DFT results

Calculations on Sr3PtZn3 [Imm2] with DFT (r2SCAN) yield a bulk modulus of 33 GPa.
With DFT (r2SCAN), we obtain for the (100) surface plane of cubic titanium(IV) carbide a work function of 4.61 eV. Measurements on it find a work function of 3.8 eV ((100) face).
With DFT (r2SCAN), we obtain for Sm2TlTe [Cmcm] a free path beyond which half of the heat is carried at 300 K by the Boltzmann equation in r2SCAN of 30.9 nm and a share of the heat-carrying phonons' scattering that is by four-phonon collisions at 300 K by the Boltzmann equation in r2SCAN of 12.0 %.
Calculations on LiVAs [P4/nmm] with DFT-PBEsol yield a bulk modulus of 70 GPa.
Calculations on the (10-1) surface plane of Tl2CeSe3 [P21/m] with r2SCAN+rVV10 yield a surface energy of 0.26 J/m².
Calculations on Mg3Rh4Al [Im-3m] with time-dependent r2SCAN yield a main peak of electron energy loss by TDDFT of 21.8 eV.
Calculations on cupric iodate [P21] with r2SCAN+U with the gap of HSE06, with independent particles yield a film's extinction coefficient k at 193 nm of 1.00 and a film's refractive index n at 193 nm of 2.40.
With r2SCAN+rVV10, we obtain for the (10-10) surface plane of Sm3CuSiS7 [P63] a surface energy of 0.87 J/m².
With r2SCAN+rVV10, we obtain for the (001) surface plane of Ag2CdSnTe4 [I-42m] a surface energy of 0.30 J/m².
Calculations on Gd2Ni2In [Cmmm] with Meep, on r2SCAN yield a wire-grid extinction ratio at 365 nm of 26.0 dB and a wire-grid transmittance at 365 nm of 66 %.
Calculations on AgZn2AlTe4 [I-42m] with DFT (r2SCAN) yield a net moment of 0.00 μB per atom.
With DFT (r2SCAN), we obtain for the (10-10) surface of LaSnBO5 [P31] a surface energy of 0.96 J/m².
Calculations on Sc2SnTe [R-3m] with Ziman's formula (on r2SCAN's electron-phonon coupling, with PBEsol's spin-orbit correction) yield a rise of the phonon-limited resistivity with temperature at 300 K in r2SCAN, with any correction for spin-orbit coupling of 0.368 % per K.
With DFT (r2SCAN), we obtain for Ga2SiO5 [Pnnm] an energy of formation of -2.42 eV per atom.
With r2SCAN, with HSE06's ε∞, we obtain for BaCrReO6 [P312] a static permittivity of 15.1.
With DFT (r2SCAN), we obtain for Ga2AlN3 [Imm2] a lattice thermal conductivity in its best direction at 300 K by the Boltzmann equation in r2SCAN of 149.62 W/(m K) and a rise in the lattice thermal conductivity in r2SCAN at 300 K with one isotope of each element of 7.9 %.
With AMSET without the carriers' screening of phonons (r2SCAN's bands fitted to HSE06's, with spin-orbit coupling), we obtain for LaZrO2N [Pnma] a mobility of electrons at 900 K by AMSET of 6 cm²/(V s), a peak power factor with electrons at 900 K by AMSET of 6.0 μW/(cm K²), a Seebeck coefficient with 10¹⁹ electrons per cm³ at 900 K by AMSET of -373 μV/K, a peak figure of merit with electrons at 900 K for an assumed lattice of 0.30, a mobility of electrons at 900 K by AMSET along the second-best axis of 4 cm²/(V s) and a rate at which polar phonons scatter electrons in the pure crystal at 900 K of 453.9 per ps.
Calculations on Zn3Al2SeS5 [R3] with r2SCAN+rVV10 yield a bulk modulus of 56 GPa.
With hybrid DFT (HSE06), we obtain for thorium orthogermanate [I41/amd] a calculated least direct gap of 5.99 eV.
Calculations on Mg2ZnO3 [Immm] (wavelength: 193, thickness: 1200, diameter: 40, bias: 3, gap: HSE06, bands: semilocal) with a photodiode's simulation (drift-diffusion, with HSE06's gap and AMSET on r2SCAN's bands) yield a photodiode bandwidth of 17.54 GHz, a quantum efficiency at 193 nm of 100 %, a bandwidth-efficiency product of 17.54 GHz and a saturation current density of 2813.1 A/cm².
With DFT (r2SCAN), we obtain for TlZn3GaO6 [R3m] a lattice thermal conductivity along a at 300 K by the Boltzmann equation in r2SCAN of 19.71 W/(m K), a lattice thermal conductivity along b at 300 K by the Boltzmann equation in r2SCAN of 19.71 W/(m K), a lattice thermal conductivity along c at 300 K by the Boltzmann equation in r2SCAN of 9.97 W/(m K), a free path beyond which half of the heat is carried at 300 K by the Boltzmann equation in r2SCAN of 96.3 nm, a mean lattice thermal conductivity with one isotope of each element at 300 K by the Boltzmann equation in r2SCAN of 16.85 W/(m K) and a share of the heat-carrying phonons' scattering that is by four-phonon collisions at 300 K by the Boltzmann equation in r2SCAN of 8.0 %.
With r2SCAN+U, we obtain for Li-aegirine (LiFeSi2O6) [C2/c] a shear modulus of 66 GPa and a Young's modulus of 167 GPa.
With r2SCAN+rVV10, we obtain for CsAgCu2Cl4 [I222] a bulk modulus of 16 GPa.
Calculations on ordered Mg0.5Cd0.5Se [P-4m2] with DD-r2SCANH with spin-orbit coupling yield an excess of the least direct gap over the band gap by DD-r2SCANH of 0.00 eV.